Simulation summary

At the r²SCAN level, Y4Ir13Si9 in Pmmn (remark: metallic, and in good metals electrons carry most of the heat) shows a Pugh's ductility index (B/G) of 2.32, a speed of sound (longitudinal) of 5.28 km s⁻¹, a S-wave velocity V_S of 2.76 km s⁻¹, an average speed of sound of 3.09 km s⁻¹, a Debye temperature θ_D of 368 K and a minimum lattice thermal conductivity of 0.96 W m⁻¹ K⁻¹.
According to r²SCAN, LaYCo in Cm has a partial DOS of La 5d states at E_F per eV and La atom of 0.72, a partial DOS of La 4f states at E_F per eV and La atom of 0.092, a partial DOS of Y 4d states at E_F per eV and Y atom of 0.77 and a partial DOS of Co 3d states at E_F per eV and Co atom of 0.30.
At the r2SCAN+U+rVV10 level, MnInBrCl2 in P21/m shows an atomic volume of 28.5 Å³ per atom.
At the r2SCAN+SOC level, SrAl2Te4 in P4/nbm shows a SOC-induced valence-band spin splitting of 0.00 meV, a linear-in-k valence-band spin-splitting parameter of 0.00 eV Å, a spin splitting of the conduction band of 0.00 meV and a conduction-band spin-splitting constant α of 0.00 eV Å.